Relaxed structures from a DFT study of CHCHCH adsorbed on Si/Ti-terminated C54-TiSi2(131) (axes a < b < c)

They can include metastable forms and reference structures, such as a clean host or a free molecule. Learned potentials proposed many of the starting structures, and made any amorphous part.

A slab (C3H3Si48Ti24), relaxed in rev-vdW-DF2 with the first 36 atoms held:
78
Lattice="11.2998 0 0 -0.3276 9.7828 0 0 0 22.5" pbc="T T F"
Ti 2.534 0.134 6.02
Si -0.004 1.211 6
Si 8.731 2.317 6.04
Ti 6.192 3.394 6.02
Si 3.653 4.472 6
Si 1.088 5.578 6.04
Ti 9.849 6.655 6.02
Si 7.311 7.733 6
Si 4.746 8.839 6.04
Si 6.667 0.95 6.576
Si 4.103 2.057 6.615
Ti 1.564 3.134 6.596
Si 10.325 4.211 6.576
Si 7.76 5.317 6.615
Ti 5.221 6.395 6.596
Si 2.682 7.472 6.576
Si 0.117 8.578 6.615
Ti 8.879 9.656 6.596
Si 4.083 0.167 8.302
Si 1.518 1.274 8.342
Ti 10.279 2.351 8.322
Si 7.74 3.428 8.302
Si 5.175 4.535 8.342
Ti 2.636 5.612 8.322
Si 0.098 6.689 8.302
Si 8.832 7.796 8.342
Ti 6.294 8.873 8.322
Si 8.189 1.013 8.918
Ti 5.651 2.09 8.898
Si 3.112 3.168 8.878
Si 0.547 4.274 8.918
Ti 9.308 5.351 8.898
Si 6.769 6.428 8.878
Si 4.204 7.535 8.918
Ti 1.666 8.612 8.898
Si 10.427 9.69 8.878
Ti 3.053 1.305 10.639
Si 0.512 2.398 10.607
Si 4.156 5.65 10.609
Si 7.824 8.91 10.62
Si 5.601 0.246 10.687
Si 9.256 3.527 10.688
Si 1.602 6.779 10.68
Ti 10.369 7.853 10.654
Ti 6.687 4.611 10.752
Si 0.951 0.007 11.247
Ti 9.731 1.049 11.179
Si 7.237 2.139 11.175
Si 10.877 5.408 11.18
Si 3.241 8.667 11.181
Si 4.604 3.241 11.279
Ti 2.086 4.296 11.277
Si 8.287 6.523 11.265
Ti 5.752 7.537 11.273
Ti 7.138 0.279 12.899
Si 4.668 1.273 12.906
Si 1.972 2.377 12.895
Ti 10.808 3.539 12.9
Si 8.369 4.54 12.936
Ti 3.133 6.825 12.875
Si 0.68 7.829 12.884
Si 9.317 9.032 12.938
Si 5.555 5.822 13.239
Ti 9.856 6.542 13.435
Ti 2.215 9.767 13.445
Si 11.229 1.052 13.482
Si 8.762 2.098 13.519
Ti 6.205 3.246 13.48
Si 3.511 4.397 13.511
Si 1.026 5.449 13.535
Si 7.398 7.611 13.458
Si 4.743 8.638 13.551
C 4.356 3.467 14.906
C 6.227 5.048 14.87
H 3.839 2.656 15.421
H 7.079 5.497 15.379
C 5.459 4.082 15.541
H 5.806 3.699 16.51

A slab (C3H3Si48Ti24), relaxed in rev-vdW-DF2 with the first 36 atoms held:
78
Lattice="11.2998 0 0 -0.3276 9.7828 0 0 0 22.5" pbc="T T F"
Ti 2.534 0.134 6.02
Si -0.004 1.211 6
Si 8.731 2.317 6.04
Ti 6.192 3.394 6.02
Si 3.653 4.472 6
Si 1.088 5.578 6.04
Ti 9.849 6.655 6.02
Si 7.311 7.733 6
Si 4.746 8.839 6.04
Si 6.667 0.95 6.576
Si 4.103 2.057 6.615
Ti 1.564 3.134 6.596
Si 10.325 4.211 6.576
Si 7.76 5.317 6.615
Ti 5.221 6.395 6.596
Si 2.682 7.472 6.576
Si 0.117 8.578 6.615
Ti 8.879 9.656 6.596
Si 4.083 0.167 8.302
Si 1.518 1.274 8.342
Ti 10.279 2.351 8.322
Si 7.74 3.428 8.302
Si 5.175 4.535 8.342
Ti 2.636 5.612 8.322
Si 0.098 6.689 8.302
Si 8.832 7.796 8.342
Ti 6.294 8.873 8.322
Si 8.189 1.013 8.918
Ti 5.651 2.09 8.898
Si 3.112 3.168 8.878
Si 0.547 4.274 8.918
Ti 9.308 5.351 8.898
Si 6.769 6.428 8.878
Si 4.204 7.535 8.918
Ti 1.666 8.612 8.898
Si 10.427 9.69 8.878
Si 0.514 2.392 10.624
Ti 6.699 4.579 10.649
Si 4.191 5.637 10.603
Si 1.657 6.757 10.629
Si 7.826 8.917 10.627
Si 5.598 0.256 10.678
Ti 3.044 1.335 10.682
Si 9.264 3.524 10.676
Ti 10.372 7.864 10.743
Ti 9.724 1.049 11.206
Si 7.228 2.147 11.176
Ti 2.095 4.3 11.203
Si 10.893 5.417 11.166
Si 8.236 6.526 11.246
Ti 5.739 7.569 11.208
Si 3.23 8.677 11.181
Si 4.612 3.262 11.288
Si 0.946 0.027 11.352
Si 8.28 4.522 12.836
Ti 7.142 0.282 12.875
Si 4.697 1.271 12.898
Ti 10.771 3.607 12.947
Ti 3.21 6.809 12.854
Si 1.986 2.461 12.969
Si 5.66 5.714 12.953
Si 9.281 9.015 12.987
Si 0.761 7.768 13.166
Si 1.325 5.338 13.415
Ti 9.827 6.503 13.425
Ti 2.586 0.015 13.48
Si 11.248 1.078 13.54
Si 8.735 2.119 13.519
Ti 6.213 3.241 13.456
Si 3.686 4.304 13.517
Si 7.263 7.581 13.461
Si 4.771 8.646 13.529
C -0.083 5.085 14.663
C -0.165 7.567 14.869
H 11.016 4.141 15.206
C 10.951 6.285 15.416
H 10.908 8.448 15.473
H 10.499 6.179 16.411

A slab (C3H3Si48Ti24), relaxed in rev-vdW-DF2 with the first 36 atoms held:
78
Lattice="11.2998 0 0 -0.3276 9.7828 0 0 0 22.5" pbc="T T F"
Ti 2.534 0.134 6.02
Si -0.004 1.211 6
Si 8.731 2.317 6.04
Ti 6.192 3.394 6.02
Si 3.653 4.472 6
Si 1.088 5.578 6.04
Ti 9.849 6.655 6.02
Si 7.311 7.733 6
Si 4.746 8.839 6.04
Si 6.667 0.95 6.576
Si 4.103 2.057 6.615
Ti 1.564 3.134 6.596
Si 10.325 4.211 6.576
Si 7.76 5.317 6.615
Ti 5.221 6.395 6.596
Si 2.682 7.472 6.576
Si 0.117 8.578 6.615
Ti 8.879 9.656 6.596
Si 4.083 0.167 8.302
Si 1.518 1.274 8.342
Ti 10.279 2.351 8.322
Si 7.74 3.428 8.302
Si 5.175 4.535 8.342
Ti 2.636 5.612 8.322
Si 0.098 6.689 8.302
Si 8.832 7.796 8.342
Ti 6.294 8.873 8.322
Si 8.189 1.013 8.918
Ti 5.651 2.09 8.898
Si 3.112 3.168 8.878
Si 0.547 4.274 8.918
Ti 9.308 5.351 8.898
Si 6.769 6.428 8.878
Si 4.204 7.535 8.918
Ti 1.666 8.612 8.898
Si 10.427 9.69 8.878
Si 0.5 2.392 10.617
Si 4.172 5.646 10.613
Si 1.635 6.759 10.637
Si 7.817 8.928 10.618
Si 5.591 0.276 10.694
Ti 3.052 1.337 10.661
Si 9.248 3.518 10.698
Ti 6.7 4.588 10.67
Ti 10.345 7.865 10.75
Si 7.222 2.156 11.186
Ti 2.092 4.295 11.186
Si 10.892 5.397 11.16
Ti 5.734 7.569 11.183
Si 3.249 8.676 11.168
Si 0.953 0.028 11.33
Ti 9.738 1.022 11.335
Si 4.613 3.255 11.269
Si 8.256 6.512 11.256
Si 0.794 7.719 12.739
Ti 7.123 0.296 12.892
Si 4.664 1.286 12.939
Ti 10.782 3.582 12.895
Si 5.638 5.728 12.944
Ti 3.163 6.799 12.879
Si 1.993 2.502 12.951
Si 8.323 4.587 12.952
Si 9.204 8.982 13.166
Ti 9.919 6.533 13.433
Si 7.174 7.592 13.407
Si 0.017 1.21 13.546
Si 8.667 2.192 13.535
Ti 6.189 3.271 13.45
Si 3.612 4.306 13.481
Si 4.752 8.647 13.522
Ti 2.202 9.761 13.474
Si 1.166 5.308 13.561
C 9.971 8.267 14.81
C 0.803 0.193 14.936
H 9.285 7.697 15.472
C -0.269 8.903 15.465
H 1.422 0.757 15.661
H -0.029 8.566 16.484

A slab (C3H3Si48Ti24), relaxed in rev-vdW-DF2 with the first 36 atoms held:
78
Lattice="11.2998 0 0 -0.3276 9.7828 0 0 0 22.5" pbc="T T F"
Ti 2.534 0.134 6.02
Si -0.004 1.211 6
Si 8.731 2.317 6.04
Ti 6.192 3.394 6.02
Si 3.653 4.472 6
Si 1.088 5.578 6.04
Ti 9.849 6.655 6.02
Si 7.311 7.733 6
Si 4.746 8.839 6.04
Si 6.667 0.95 6.576
Si 4.103 2.057 6.615
Ti 1.564 3.134 6.596
Si 10.325 4.211 6.576
Si 7.76 5.317 6.615
Ti 5.221 6.395 6.596
Si 2.682 7.472 6.576
Si 0.117 8.578 6.615
Ti 8.879 9.656 6.596
Si 4.083 0.167 8.302
Si 1.518 1.274 8.342
Ti 10.279 2.351 8.322
Si 7.74 3.428 8.302
Si 5.175 4.535 8.342
Ti 2.636 5.612 8.322
Si 0.098 6.689 8.302
Si 8.832 7.796 8.342
Ti 6.294 8.873 8.322
Si 8.189 1.013 8.918
Ti 5.651 2.09 8.898
Si 3.112 3.168 8.878
Si 0.547 4.274 8.918
Ti 9.308 5.351 8.898
Si 6.769 6.428 8.878
Si 4.204 7.535 8.918
Ti 1.666 8.612 8.898
Si 10.427 9.69 8.878
Si 0.533 2.408 10.616
Si 4.186 5.668 10.618
Si 5.601 0.261 10.69
Ti 3.042 1.337 10.658
Si 9.271 3.509 10.689
Ti 6.705 4.572 10.706
Si 1.61 6.777 10.661
Ti 10.356 7.856 10.67
Si 7.822 8.921 10.659
Ti 9.769 1.036 11.14
Si 3.202 8.678 11.145
Si 0.947 0.009 11.241
Si 7.233 2.112 11.2
Ti 2.102 4.317 11.196
Si 10.886 5.416 11.174
Si 8.288 6.489 11.243
Si 4.597 3.274 11.252
Ti 5.715 7.59 11.327
Si 4.576 1.318 12.87
Ti 10.832 3.564 12.872
Ti 3.16 6.822 12.861
Si 0.694 7.805 12.876
Si 2.018 2.508 12.991
Si 8.356 4.516 12.961
Si 5.627 5.699 13.008
Si 9.34 9.046 12.97
Ti 7.167 0.329 13.1
Ti 2.481 0.023 13.404
Si 0.02 1.07 13.428
Ti 6.204 3.175 13.44
Ti 9.877 6.521 13.434
Si 7.439 7.51 13.371
Si 8.954 2.039 13.467
Si 3.576 4.355 13.517
Si 1.124 5.393 13.521
Si 4.556 8.78 13.604
C 6.377 1.703 14.81
C 5.87 9.016 14.934
H 6.836 2.591 15.357
C 6.595 0.482 15.465
H 6.106 8.133 15.541
H 7.213 0.478 16.373
